Crystal; Symmetry; Case; Method; Remark; Result
Ta2NbP3; P-3m1; -; rSCAN; -; V/N 16.2 Å^3/atom
Hf3NbO8; Amm2; +1.5% biaxial strain in the (001) plane; r2SCAN; doubtful; electronic DOS in a window of about ±0.4 eV centered on the Fermi energy 0.296 states/eV per atom